Computed values

Formula, System, Method, Remark, Result
*SiHCl3 → *SiCl3 + *H over Co(0001), -, harmonic transition-state theory on RPBE//rev-vdW-DF2, "the path may rise further; it probably has a faster way to split; only an estimate, as no saddle converged; further bonds break past the saddle; the reactant is unbound in this method, so this means little", base-10 logarithm of the forward reaction rate constant in s⁻¹ at 200 °C 1.5; base-10 logarithm of the forward reaction rate constant in s⁻¹ at 300 °C 3.3; base-10 logarithm of the forward reaction rate constant in s⁻¹ at 400 °C 4.5
c-[C(CHCH3)CHCHCHCH]* + O* → c-[C(CHCH2)CHCHCHCH]* + OH* on Mo(110), -, harmonic transition-state theory on RPBE//rev-vdW-DF2, -, "log10 of the forward reaction rate per site in s⁻¹ at unit coverages and 200 °C 1.4; log10 of the forward reaction rate per site in s⁻¹ at unit coverages and 300 °C 3.4; log10 of the forward reaction rate per site in s⁻¹ at unit coverages and 400 °C 4.8; common logarithm of the rate constant of the back reaction in s⁻¹ per site, at 300 °C and unit coverages 7.6"
AlBr2_ad → AlBr_ad + Br_ad on Al-terminated γ-TiAl (110), -, harmonic transition-state theory on rev-vdW-DF2, this method missed its lab check on barriers, "base-10 logarithm of the forward reaction rate constant in s⁻¹ at 200 °C 9.4; base-10 logarithm of the forward reaction rate constant in s⁻¹ at 300 °C 9.9; base-10 logarithm of the forward reaction rate constant in s⁻¹ at 400 °C 10.3; common logarithm of the rate constant of the back reaction in s⁻¹ per site, at 300 °C and unit coverages 11.6"
elementary step SiFI* + * → SiI* + F* on NbSi2(10-12) with Si termination, -, harmonic transition-state theory on RPBE//rev-vdW-DF2, the surface itself rearranges, base-10 logarithm of the forward reaction rate constant in s⁻¹ at 200 °C 7.6; base-10 logarithm of the forward reaction rate constant in s⁻¹ at 300 °C 8.4; base-10 logarithm of the forward reaction rate constant in s⁻¹ at 400 °C 9.0
reaction Ru(hfac)2(CO)* → Ru(hfac)(CO)* + hfac* on Ru(0001), hfac: hexafluoroacetylacetonate, harmonic transition-state theory on RPBE//rev-vdW-DF2, the saddle has no imaginary mode on a rigid slab, "base-10 logarithm of the forward reaction rate constant in s⁻¹ at 200 °C 2.9; base-10 logarithm of the forward reaction rate constant in s⁻¹ at 300 °C 4.7; base-10 logarithm of the forward reaction rate constant in s⁻¹ at 400 °C 6.0; common logarithm of the rate constant of the back reaction in s⁻¹ per site, at 300 °C and unit coverages 0.3"
CH2CCHCH + O → CH2CCHC + OH reaction with all species adsorbed on Rh(111), -, harmonic transition-state theory on RPBE//rev-vdW-DF2, -, "log10 of the forward reaction rate per site in s⁻¹ at unit coverages and 200 °C -0.1; log10 of the forward reaction rate per site in s⁻¹ at unit coverages and 300 °C 2.2; log10 of the forward reaction rate per site in s⁻¹ at unit coverages and 400 °C 3.9; common logarithm of the rate constant of the back reaction in s⁻¹ per site, at 300 °C and unit coverages 4.7"
the reaction TiHF* → TiF* + H* on N/Ti-terminated TiN(100), -, harmonic transition-state theory on r²SCAN+rVV10//rev-vdW-DF2, the same calculation in rev-vdW-DF2 missed its lab check on barriers, "base-10 logarithm of the forward reaction rate constant in s⁻¹ at 200 °C -5.4; base-10 logarithm of the forward reaction rate constant in s⁻¹ at 300 °C -2.2; base-10 logarithm of the forward reaction rate constant in s⁻¹ at 400 °C 0.1; common logarithm of the rate constant of the back reaction in s⁻¹ per site, at 300 °C and unit coverages 9.1"
the reaction Si(CH3)2(OC(CH3)(CHC(CH3)(O)))* → Si(CH3)(OC(CH3)(CHC(CH3)(O)))* + CH3* on Ni(111), -, harmonic transition-state theory on rev-vdW-DF2, this method missed its lab check on barriers, "base-10 logarithm of the forward reaction rate constant in s⁻¹ at 200 °C 8.4; base-10 logarithm of the forward reaction rate constant in s⁻¹ at 300 °C 9.1; base-10 logarithm of the forward reaction rate constant in s⁻¹ at 400 °C 9.6; common logarithm of the rate constant of the back reaction in s⁻¹ per site, at 300 °C and unit coverages 7.3"
Ir(CO)_ads → Ir_ads + CO_ads on iridium (211), -, harmonic transition-state theory on optB88-vdW//rev-vdW-DF2, the same calculation in rev-vdW-DF2 missed its lab check on barriers, "base-10 logarithm of the forward reaction rate constant in s⁻¹ at 200 °C 7.8; base-10 logarithm of the forward reaction rate constant in s⁻¹ at 300 °C 8.6; base-10 logarithm of the forward reaction rate constant in s⁻¹ at 400 °C 9.2; common logarithm of the rate constant of the back reaction in s⁻¹ per site, at 300 °C and unit coverages 8.4"
"CH3NH2(a) → CH3(a) + NH2(a), CoAl(110), Al/Co termination", -, harmonic transition-state theory on optB88-vdW//rev-vdW-DF2, the same calculation in rev-vdW-DF2 missed its lab check on barriers, "base-10 logarithm of the forward reaction rate constant in s⁻¹ at 200 °C -7.4; base-10 logarithm of the forward reaction rate constant in s⁻¹ at 300 °C -3.8; base-10 logarithm of the forward reaction rate constant in s⁻¹ at 400 °C -1.2; common logarithm of the rate constant of the back reaction in s⁻¹ per site, at 300 °C and unit coverages -7.9; log10 of the reaction probability per incident gas molecule at 300 °C -11.7"
conversion of adsorbed AlH3Cl and adsorbed TiCl3 into adsorbed TiHCl3 and adsorbed AlH2Cl on Al-terminated Al3Ti(110), -, harmonic transition-state theory on optB88-vdW//rev-vdW-DF2, "the same calculation in rev-vdW-DF2 missed its lab check on barriers; the saddle is only one stage's, and another may be higher; DFT didn't follow the whole path", "log10 of the forward reaction rate per site in s⁻¹ at unit coverages and 200 °C 7.0; log10 of the forward reaction rate per site in s⁻¹ at unit coverages and 300 °C 8.0; log10 of the forward reaction rate per site in s⁻¹ at unit coverages and 400 °C 8.7; common logarithm of the rate constant of the back reaction in s⁻¹ per site, at 300 °C and unit coverages 4.4"
reaction cyclo[CCCHCHCHCH]* → CCHCHCHCHC* on Si-terminated C54-TiSi2(111), -, harmonic transition-state theory on optB88-vdW//rev-vdW-DF2, the same calculation in rev-vdW-DF2 missed its lab check on barriers; the surface itself rearranges; a much lower path may exist, base-10 logarithm of the forward reaction rate constant in s⁻¹ at 200 °C -9.4; base-10 logarithm of the forward reaction rate constant in s⁻¹ at 300 °C -5.5; base-10 logarithm of the forward reaction rate constant in s⁻¹ at 400 °C -2.8; decadic logarithm of the backward rate coefficient in s⁻¹ at 300 °C 3.2
surface dissociation step CH3O* + * → HCHO* + H* on Co/Si-terminated CoSi(100), -, harmonic transition-state theory on r²SCAN+rVV10//rev-vdW-DF2, the same calculation in rev-vdW-DF2 missed its lab check on barriers; the energy of spin polarization is rev-vdW-DF2's; the slab's lower magnetic state isn't used, base-10 logarithm of the forward reaction rate constant in s⁻¹ at 200 °C 6.3; base-10 logarithm of the forward reaction rate constant in s⁻¹ at 300 °C 7.4; base-10 logarithm of the forward reaction rate constant in s⁻¹ at 400 °C 8.1
the reaction CH3C(C)CH3* → CH3C(C)CH2* + H* on Si-terminated TaSi2(10-12), -, harmonic transition-state theory on RPBE//rev-vdW-DF2, -, base-10 logarithm of the forward reaction rate constant in s⁻¹ at 200 °C 6.3; base-10 logarithm of the forward reaction rate constant in s⁻¹ at 300 °C 7.6; base-10 logarithm of the forward reaction rate constant in s⁻¹ at 400 °C 8.5
"Al(C2H5)F2(a) → AlF2(a) + C2H5(a), NiAl(110), Al/Ni termination", -, harmonic transition-state theory on r²SCAN+rVV10//rev-vdW-DF2, the same calculation in rev-vdW-DF2 missed its lab check on barriers, "base-10 logarithm of the forward reaction rate constant in s⁻¹ at 200 °C 3.6; base-10 logarithm of the forward reaction rate constant in s⁻¹ at 300 °C 5.2; base-10 logarithm of the forward reaction rate constant in s⁻¹ at 400 °C 6.3; common logarithm of the rate constant of the back reaction in s⁻¹ per site, at 300 °C and unit coverages 10.8; log10 of the reaction probability per incident gas molecule at 300 °C 0.0"
the reaction CH3N(CH2)CH3* → CH3N(CH2)CH2* + H* on Al/Ir-terminated IrAl(110), -, harmonic transition-state theory on optB88-vdW//rev-vdW-DF2, the same calculation in rev-vdW-DF2 missed its lab check on barriers, "base-10 logarithm of the forward reaction rate constant in s⁻¹ at 200 °C 6.6; base-10 logarithm of the forward reaction rate constant in s⁻¹ at 300 °C 7.6; base-10 logarithm of the forward reaction rate constant in s⁻¹ at 400 °C 8.4; common logarithm of the rate constant of the back reaction in s⁻¹ per site, at 300 °C and unit coverages 3.2"
reaction SiI* → I* + Si* on Si-terminated MnP-type RhSi(011) (axes b < a < c), -, harmonic transition-state theory on rev-vdW-DF2, this method missed its lab check on barriers, "base-10 logarithm of the forward reaction rate constant in s⁻¹ at 200 °C 10.8; base-10 logarithm of the forward reaction rate constant in s⁻¹ at 300 °C 11.1; base-10 logarithm of the forward reaction rate constant in s⁻¹ at 400 °C 11.2; common logarithm of the rate constant of the back reaction in s⁻¹ per site, at 300 °C and unit coverages 7.9"
hydrogen transfer from adsorbed Si3H8 to the Si-terminated (10-11) surface of hexagonal MoSi2 to form adsorbed SiH3SiH2SiH2, -, harmonic transition-state theory on r²SCAN+rVV10//rev-vdW-DF2, the same calculation in rev-vdW-DF2 missed its lab check on barriers; the saddle has no imaginary mode on a rigid slab; the saddle is mainly another motion than the bond's breaking, base-10 logarithm of the forward reaction rate constant in s⁻¹ at 200 °C 9.0; base-10 logarithm of the forward reaction rate constant in s⁻¹ at 300 °C 9.6; base-10 logarithm of the forward reaction rate constant in s⁻¹ at 400 °C 9.9; log10 of the reaction probability per incident gas molecule at 300 °C -2.8
"Al(C2H5)2I(a) → Al(C2H5)I(a) + C2H5(a), θ-CuAl2(001), Al termination", -, harmonic transition-state theory on optB88-vdW//rev-vdW-DF2, the same calculation in rev-vdW-DF2 missed its lab check on barriers, "base-10 logarithm of the forward reaction rate constant in s⁻¹ at 200 °C 8.1; base-10 logarithm of the forward reaction rate constant in s⁻¹ at 300 °C 8.8; base-10 logarithm of the forward reaction rate constant in s⁻¹ at 400 °C 9.2; common logarithm of the rate constant of the back reaction in s⁻¹ per site, at 300 °C and unit coverages 6.9; log10 of the reaction probability per incident gas molecule at 300 °C 0.0"
the reaction CH3CC* → CH3* + C2* on Al-terminated RuAl(100), -, harmonic transition-state theory on r²SCAN+rVV10//rev-vdW-DF2, the same calculation in rev-vdW-DF2 missed its lab check on barriers, "base-10 logarithm of the forward reaction rate constant in s⁻¹ at 200 °C 1.8; base-10 logarithm of the forward reaction rate constant in s⁻¹ at 300 °C 3.8; base-10 logarithm of the forward reaction rate constant in s⁻¹ at 400 °C 5.1; common logarithm of the rate constant of the back reaction in s⁻¹ per site, at 300 °C and unit coverages 3.6"
the reaction Ta((CH3)3CNH)(NH)* + H* → Ta(NH)* + (CH3)3CNH2* on N-terminated ε-TaN(10-11), -, harmonic transition-state theory on rev-vdW-DF2, "this method missed its lab check on barriers; the saddle is only one stage's, and another may be higher; DFT didn't follow the whole path", "log10 of the forward reaction rate per site in s⁻¹ at unit coverages and 200 °C -17.1; log10 of the forward reaction rate per site in s⁻¹ at unit coverages and 300 °C -11.7; log10 of the forward reaction rate per site in s⁻¹ at unit coverages and 400 °C -7.8; common logarithm of the rate constant of the back reaction in s⁻¹ per site, at 300 °C and unit coverages -1.0"
CH3C(O)CHO + O → CH3C(O)CO + OH reaction with all species adsorbed on Cu(111), -, harmonic transition-state theory on r²SCAN+rVV10//rev-vdW-DF2, the same calculation in rev-vdW-DF2 missed its lab check on barriers, "log10 of the forward reaction rate per site in s⁻¹ at unit coverages and 200 °C 1.4; log10 of the forward reaction rate per site in s⁻¹ at unit coverages and 300 °C 3.6; log10 of the forward reaction rate per site in s⁻¹ at unit coverages and 400 °C 5.2; common logarithm of the rate constant of the back reaction in s⁻¹ per site, at 300 °C and unit coverages 2.8"
cyclo[C(CHCH3)CHCHCHCH](ads) → cyclo[C(CHCH2)CHCHCHCH](ads) + H(ads) on the mixed Ru/Si-terminated (110) surface of CsCl-structured RuSi, -, harmonic transition-state theory on RPBE//rev-vdW-DF2, -, "base-10 logarithm of the forward reaction rate constant in s⁻¹ at 200 °C 2.4; base-10 logarithm of the forward reaction rate constant in s⁻¹ at 300 °C 4.2; base-10 logarithm of the forward reaction rate constant in s⁻¹ at 400 °C 5.5; common logarithm of the rate constant of the back reaction in s⁻¹ per site, at 300 °C and unit coverages 7.2; log10 of the reaction probability per incident gas molecule at 300 °C -13.6"
the reaction CH3NCH* → CH3NC* + H* on Al/Rh-terminated RhAl(110), -, harmonic transition-state theory on rev-vdW-DF2, this method missed its lab check on barriers; a much lower path may exist, "base-10 logarithm of the forward reaction rate constant in s⁻¹ at 200 °C 3.8; base-10 logarithm of the forward reaction rate constant in s⁻¹ at 300 °C 5.7; base-10 logarithm of the forward reaction rate constant in s⁻¹ at 400 °C 7.0; common logarithm of the rate constant of the back reaction in s⁻¹ per site, at 300 °C and unit coverages 2.5"